We ran PBEsol+DMFT on SrCaIr2Fe2Sn4 [C222, #21] (remark: not the ground state) and found that its largest lasting moment of a d shell in the paramagnet is 2.024 μB and its largest instantaneous moment of a d shell is 2.437 μB.
We ran PBEsol+DMFT on Nb3W5 [Im-3m] (on the lattice of V3W5) and found that its largest lasting moment of a d shell in the paramagnet is 0.083 μB, its largest instantaneous moment of a d shell is 1.691 μB and its mass enhancement of the quasiparticles is 1.020.
When ilmenite-type NaNbO3 [R-3, #148] is calculated with PBEsol+DMFT, the largest lasting moment of a d shell in the paramagnet is 0.000 μB and the largest instantaneous moment of a d shell is 1.362 μB.
When Nb2AuC (niobium gold carbide) [R-3m, #166] (+0.5% biaxial strain in the (10-10) plane) is calculated with PBEsol+DMFT, the largest lasting moment of a d shell in the paramagnet is 0.081 μB, the largest instantaneous moment of a d shell is 1.696 μB and the mass enhancement of the quasiparticles is 1.076.